{"compound": "wurtzite GaN with Mg on 8.33% of the cation sites and Zr on 8.33% of the cation sites", "system": "(0001) film at -2% biaxial strain, one quasi-random Ga40Mg4Zr4N48 cell", "method": "GGA-PBEsol", "remark": "not checked against measurements", "k_t^2 [%]": 2.1}